Task: estimate the r2SCAN+rVV10 with HSE06 band edges result for R-3m barium hexafluorosilicate (10-10)/Pca21 hafnium oxide (100).
Answer: valence offset (film less substrate) -2.47 eV and conduction offset (film less substrate) 1.81 eV